crystal, symmetry, system, method, remark, result
monoclinic ZrO2, #14, "Zr-site Ta, defect charge 0, electron spin 1/2, point symmetry ~C1", PBEsol on HSE06 geometries, -, net spin on all the O atoms 0.28 electrons; net spin on all the Ta atoms 0.48 electrons; net spin on all the Zr atoms 0.24 electrons
rutile (TiO2), -, "Ti-site Tc, charge state -2, total spin 3/2, point group approx. Cs", hybrid DFT (HSE06), this charge is never the stable one, net spin on all the O atoms 0.36 electrons; net spin on all the Tc atoms 1.69 electrons; net spin on all the Ti atoms 0.95 electrons
wurtzite ZnO, #186, "Zn-site Pt, charge state -1, total spin 1/2, point group approx. Cs", DD-PBE0 on HSE06 geometries, -, net spin on all the O atoms 0.30 electrons; net spin on all the Pt atoms 0.60 electrons; net spin on all the Zn atoms 0.09 electrons
cubic Y2O3, #206, "defect pair of Y-site Si and an O-site vacancy, q = 0, S = 1/2, 6-fold coordinated Y site with a mean O–Y distance of 2.28 Å, approximate C1 symmetry", hybrid DFT (HSE06), this charge is never the stable one, net spin on all the O atoms 0.28 electrons; net spin on all the Si atoms 0.42 electrons; net spin on all the Y atoms 0.30 electrons